Simulation summary

crystal; space group; theory; effective mass of electrons along the crystallographic a axis [m_0]; effective electron mass in the b direction [m_0]; m_e*[001] [m_0]
K4Au2SbAs; Amm2; r2SCAN+rVV10; 0.16; 0.67; 0.80